crystal, space group, case, method, remark, result
clean Si(100)-p(2×2) surface with asymmetric dimers, -, "C atom (bonded to 2 H, C and S) of intact adsorbed BuSH, areal coverage of 0.85 per square nanometer", PBEsol ΔSCF on r²SCAN+rVV10 geometries, "not checked against measurements; less sure, as electrons probably drifted into a level that the hole pulls down", "core-level C 1s binding-energy shift (relative to C bonded to 2 H, C and S in gaseous BuSH) -0.83 eV"
"hydroxylated monoclinic ZrO2(-111), with 4.5 bridging OH per nm²", -, "C atom (in C9H17N2O3Zr; bonded to 3 H and N; one of 4 alike) of the adsorbed product of the step O-Zr(C5H5)(NMe2)2* + O3 → O-Zr(NMe2)2(C5H5O3)* (earlier: ZrCp(NMe2)3 binds at O-H and loses NMe2 as HNMe2), coverage 0.75 per nm²", r²SCAN ΔSCF on r²SCAN+rVV10 geometries, not checked against measurements; the product may have lower forms, C 1s core-level shift (CLS) referenced to C with 3 H and one N as bonded neighbors in an isolated ZrCp(NMe2)3 molecule -0.92 eV; initial-state part of the C 1s shift (relative to C bonded to 3 H and N in gaseous ZrCp(NMe2)3) 0.22 eV; final-state (screening) part of the C 1s shift (relative to C bonded to 3 H and N in gaseous ZrCp(NMe2)3) -1.14 eV
α-cristobalite SiO2(101) with 2.4 OSiMe3 and 2.4 OH per nm², -, "C atom (in a molecule with no bond to the surface; bonded to 3 H and C) of intact adsorbed EtOH, coverage 0.61 per nm²", PBEsol ΔSCF on r²SCAN+rVV10 geometries, not checked against measurements; one of several forms of this termination, core-level C 1s binding-energy shift (relative to C bonded to 3 H and C in gaseous EtOH) -0.96 eV
amorphous InGaZnO4 with 6.9 OH per nm², -, "C atom (bonded to 3 H and C; one of 2 alike) of intact adsorbed iPrOH, coverage 0.86 per nm²", PBEsol ΔSCF on r²SCAN+rVV10 geometries, "not checked against measurements; one small patch, and a learned potential made the glass; the surface is metastable, as it has a lower form", core-level C 1s binding-energy shift (relative to C bonded to 3 H and C in gaseous iPrOH) -0.52 eV
hydroxylated monoclinic HfO2 (-111) facet with 2.3 terminal OH and 2.3 μ-OH groups per nm², -, "C atom (bonded to 2 H and 2 C) of intact adsorbed (3-aminopropyl)triethoxysilane, areal coverage of 0.76 per square nanometer", r²SCAN ΔSCF on r²SCAN+rVV10 geometries, "not checked against measurements; partly dissociated, with a bond stretched by over 18%; a bond of the surface opens", core-level C 1s binding-energy shift (relative to C bonded to 2 H and 2 C in gaseous APTES) -0.39 eV; initial-state part of the C 1s shift (relative to C bonded to 2 H and 2 C in gaseous APTES) 0.70 eV; final-state (screening) part of the C 1s shift (relative to C bonded to 2 H and 2 C in gaseous APTES) -1.09 eV
bare GaAs(110), -, "C atom (bonded to H and 2 C; one of 3 alike) of intact adsorbed pyridine, coverage 0.74 per nm²", r²SCAN ΔSCF on r²SCAN+rVV10 geometries, "not checked against measurements; less sure, as electrons probably drifted into a level that the hole pulls down", "core-level C 1s binding-energy shift (relative to C bonded to H and 2 C in gaseous pyridine, 1.39 and 1.39 Å from its heavy neighbours) -0.33 eV; final-state (screening) part of the C 1s shift (relative to C bonded to H and 2 C in gaseous pyridine, 1.39 and 1.39 Å from its heavy neighbours) -1.81 eV"
pristine molybdenum (110) substrate, -, "C atom (in CO; bonded to O, and to 3 Mo of the surface) of reacted tricarbonyl(2,3-dimethylbutadiene)ruthenium (split into C8H10O2Ru (on Mo) and CO (on Mo)), areal coverage of 0.89 per square nanometer", PBEsol ΔSCF on r²SCAN+rVV10 geometries, not checked against measurements; other products may be lower, C 1s core-level shift (work function of the adsorbate-free surface added) with respect to C bound to O and Ru in gaseous Ru(dmbd)(CO)3 -3.23 eV
pristine ruthenium (0001) substrate, -, "C atom (bonded to 3 C and Ru; one of 3 alike) of intact adsorbed (2,4-dimethylpentadienyl)(ethylcyclopentadienyl)ruthenium, areal coverage of 0.99 per square nanometer", RPBE ΔSCF on r²SCAN+rVV10 geometries, "not checked against measurements; partly dissociated, with a bond stretched by over 18%", "core-level C 1s binding-energy shift (relative to C bonded to 3 C and Ru in gaseous Ru(EtCp)(dmpd), 1.43, 1.43, 1.50 and 2.15 Å from its heavy neighbours, after adding the adsorbate-free surface's work function) -0.46 eV"
pristine cobalt (0001) substrate, -, "C atom (bonded to 3 H and Si; one of 3 alike) of intact adsorbed SiMe3(NMe2), areal coverage of 1.19 per square nanometer", RPBE ΔSCF on r²SCAN+rVV10 geometries, not checked against measurements; the hole is probably overscreened in this small cell, "shift in carbon 1s binding energy, after adding the work function of the surface without adsorbate, from that of C bonded to 3 H and one Si in N,N-dimethyltrimethylsilylamine vapour -0.77 eV"
"TiN(111), with a full layer of O in the places of the next N, and H on one O in three", -, "C atom (in C4H12N, which has no bond to the surface; bonded to 2 H, N and C) of reacted BuNH2 (turned into C4H12N (with H from the slab, with no bond to the surface)), coverage 1.08 per nm²", r²SCAN ΔSCF on r²SCAN+rVV10 geometries, "not checked against measurements; an idealized termination; other products may be lower; a charge-transfer final state, so the main line may lie higher", "core-level C 1s binding-energy shift (relative to C bonded to 2 H, N and C in gaseous BuNH2, after adding the adsorbate-free surface's work function) 0.36 eV; final-state (screening) part of the C 1s shift (relative to C bonded to 2 H, N and C in gaseous BuNH2, after adding the adsorbate-free surface's work function) -1.59 eV"
pristine tungsten (110) substrate, -, "C atom (in CO; bonded to O, and to 3 W of the surface) of the adsorbed product of the step Mo(CO)6 → Mo(CO)5* + CO*, areal coverage of 0.88 per square nanometer", PBEsol ΔSCF on r²SCAN+rVV10 geometries, not checked against measurements; the product may have lower forms, "chemical shift ΔE_b of the C 1s photoelectron line after adding the work function of the surface without adsorbates, taking C attached to O and Mo in gas-phase Mo hexacarbonyl as zero -3.62 eV"
"ZnO(0001) (wurtzite, hydroxylated, 5.6 bridging OH/nm²)", -, "C atom (in C4H10Ga; bonded to 3 H and C; one of 2 alike) of the adsorbed product of the step O-H* + GaEt3 → O-GaEt2* + C2H6, areal coverage of 0.92 per square nanometer", HSE06 ΔSCF on r²SCAN+rVV10 geometries, not checked against measurements; the slab has an unscreened polarization field; the product may have lower forms, ΔBE(C 1s) vs. C bonded to 3 H and C in GaEt3(g) -2.23 eV
clean α-Al2O3(0001) slab, -, "C atom (bonded to H and 2 C, and to Al of the surface) of intact adsorbed thiophene, areal coverage of 0.73 per square nanometer", HSE06 ΔSCF on r²SCAN+rVV10 geometries, not checked against measurements, core-level C 1s binding-energy shift (relative to C bonded to H and 2 C in gaseous thiophene) 0.29 eV
"Si0.5Ge0.5(100)-(2×1), with one H on each dimer atom", -, "C atom (in C4F6; bonded to 2 F and C, and to Si of the surface) of reacted hexafluorobutadiene (inserted into a surface Ge-Si bond), coverage 0.82 per nm²", PBEsol ΔSCF on r²SCAN+rVV10 geometries, not checked against measurements; one random arrangement of the alloy; other products may be lower, C 1s core-level shift (CLS) from the line of C with bonds to 2 F and to C in gas-phase C4F6 -2.43 eV
bare RuAl (110) substrate, -, "C atom (in C3H9OSi; bonded to 3 H and Si; one of 3 alike) of reacted SiMe3(OMe) (split into C3H9OSi (on Al and Ru) and CH3 (on Al and Ru)), areal coverage of 1.00 per square nanometer", RPBE ΔSCF on r²SCAN+rVV10 geometries, not checked against measurements; other products may be lower; the hole is probably overscreened in this small cell, "core-level C 1s binding-energy shift (relative to C bonded to 3 H and Si in gaseous SiMe3(OMe), after adding the adsorbate-free surface's work function) -0.90 eV"
4H-SiC, No. 186, "C-H pair (C_i–H_i), 4H polytype, charge -1, on the C site with 4 Si at 1.88 to 1.90 Å, atom: C with 1 H at 1.09 Å, 1 C at 1.47 Å and 2 Si at 1.72 to 1.84 Å, part of the defect", r²SCAN ΔSCF, such values missed their lab check; it made C-H's shift too negative, C 1s core-level binding energy shift relative to the average over C sites in the perfect crystal -1.08 eV